Formula  Symmetry  System  Method  Remark  Result  experiment
Na6OTe2(10-10) slab  P-3m1  d_slab = 11.8 Å  r2SCAN+D4  -  ionization energy 4.7 eV  -
YSc2GaN4  Pm  substitutional Ti impurity at the Sc site (TiSc) (site 2 of 2), 1/8 substitution  hybrid DFT (HSE06)  doubtful: it includes the strain energy of another functional's geometry  substitutional energy 1.3 eV  -
SiSTe  P21/c  sheet, 2 layers  rev-vdW-DF2  -  ionization energy 5.7 eV  -
LiAuP2  C2/m  -  DFT (PBEsol)  -  frequency of the lowest Γ-point optical mode (negative values denote imaginary frequencies) 97.48 cm⁻¹  -
CdZnS2  Cm  neutral Cd vacancy (VCd) (site 2 of 2), 32-site supercell  HISS  -  theoretical max. energy gap near E_F 2.331 eV; theoretical electronic gap between occupied and empty levels 0.222 eV; maximum site-projected spin moment 0.473 μ_B  -
stannite-type Cu2ZnGeTe4  -  substitutional Nb impurity at the Ge site (NbGe), 1/5 substitution  DFT (r2SCAN)  -  net spin magnetic moment per cell 1 μ_B; maximum site-projected spin moment 0.854 μ_B  -
GaAl2BN4(100) slab  I-4  d_slab = 4.2 Å  PET-MAD-S 1.6+D3(BJ) (machine-learned potential)  -  surface formation energy 2.3 J m⁻²  -
BaMg3  Fm-3m  -  DFT (r2SCAN)  doubtful  average electron speed at the Fermi level 3.312 10⁵ m/s  -
MgY2Ni  P4/mmm  neutral Mg-on-Ni antisite defect (MgNi), 32-atom cell, chemical potentials of the pure elements  mBEEF  doubtful: it includes the strain energy of another functional's geometry  formation enthalpy 0.9 eV  -
KNa2CrO4  I-42m  (100) surface, 8.6 Å film  DFT (r2SCAN)  -  maximum site-projected spin moment 0.898 μ_B  -
Sc4TiO4Se4(100) slab  C2/m  d_slab = 13.1 Å  DFT (r2SCAN)  -  work function 4.0 eV  -
BaSrTe2(11-20) slab  R3m  d_slab = 11.7 Å  DFT (r2SCAN)  -  theoretical band-gap energy 2.2 eV  -
W2TiVO8  Imm2  -  DFT (r2SCAN)  -  mean density of states in a window of roughly ±0.4 eV centred on E_F 0.474 states/eV per atom  -
Pt3Zn2  P4/mmm  (110) surface, 4.0 Å film  DFT (r2SCAN)  -  mean density of states in a window of roughly ±0.2 eV centred on E_F 0.534 states/eV per atom  -
thortveitite-type In2Ge2O7  C2/m  Mn substituting for Ge, 1 in 6  hybrid DFT (HSE06)  -  unit cell dimension a 6.574 angstrom; b-axis lattice constant 8.863 angstrom; c 5.002 angstrom; average distance from the dopant site to its 4 nearest neighbors 1.787 angstrom; relative change in volume per atom 0.057 %  -
Co5Pt2  C2/m  -  PBEsol+DMFT  -  maximum PM-phase persistent d-shell moment 0.936 μ_B; largest instantaneous d-electron local moment 1.685 μ_B; m*/m_band 2.383  -
WMoGe4(010) slab  Cmmm  d_slab = 4.1 Å  DFT-LDA  -  mean density of states in a window of roughly ±0.2 eV centred on E_F 1.211 states/eV per atom  -
V4ZnC2S(11-20) slab  P-6m2  d_slab = 4.5 Å  r2SCAN+D3(BJ)-ATM  -  mean density of states in a window of roughly ±0.2 eV centred on E_F 0.564 states/eV per atom  -
MgBe2Zn2S5  R3m  substitutional Ga impurity at the Zn site (GaZn) (site 2 of 2), 1/6 substitution  hybrid DFT (HSE06)  doubtful: it includes the strain energy of another functional's geometry  substitutional energy 2.1 eV  -
BaSr3Sb2O  I4mm  N substituting for O, 1 in 5  DFT-LDA  doubtful: it includes the strain energy of another functional's geometry  substitutional energy 4.5 eV  -
Cu2GeSe2Te  Imm2  -  DFT (PBEsol)  -  mean density of states in a window of roughly ±0.2 eV centred on E_F 0.087 states/eV per atom  -
NdIrInGa4  P4/mmm  -  mBEEF  -  net spin moment 0.5 μB/atom  -
cadmium indium selenide  I41/amd  -  hybrid DFT (HSE06)  -  theoretical max. energy gap near E_F 1.078 eV; theoretical electronic gap between occupied and empty levels 1.078 eV  CdIn2Se4 (α): band gap = 1.61 eV (83 K, indirect, unpolarized, photoconductivity)
rhombohedral vanadium(III) oxide  -  substitutional N impurity at the O site (N_O), 1/24 substitution  hybrid DFT (HSE06)  doubtful: it includes the strain energy of another functional's geometry  substitutional energy 3.7 eV  -
BaAg2AlSe4  I222  -  DFT (PBEsol)  -  theoretical band-gap energy 0.0 eV  -
IrRh2Co4  C2/m  -  MACE-MPA-0 (machine-learned potential)  -  bulk modulus 234 GPa  -
CdZn6Se3Te4  R3m  -  hybrid DFT (HSE06)  -  unit cell dimension a 4.251 angstrom; c 73.19 angstrom  -
Hf2Ti2N3(001) slab  C2/m  d_slab = 5.1 Å  hybrid DFT (HSE06)  -  work function 3.6 eV  -
KAuCl2(100) slab  C2/m  d_slab = 12.2 Å  hybrid DFT (HSE06)  -  surface formation energy 0.1 J m⁻²  -
Ag2In2SiSe6  Cc  -  DFT (r2SCAN)  -  theoretical max. energy gap near E_F 0.923 eV; theoretical electronic gap between occupied and empty levels 0.923 eV  optical gap = 1.72 eV (single crystal, 200 K)
Hf2GeSiO8  C2  In substituting for Hf (site 1 of 2), 1 in 4  mBJ  -  net spin magnetic moment per cell 1 μ_B; maximum site-projected spin moment 0.165 μ_B  -
BaMgCu2  R-3m  -  optB88-vdW  -  mean density of states in a window of roughly ±0.4 eV centred on E_F 0.524 states/eV per atom  -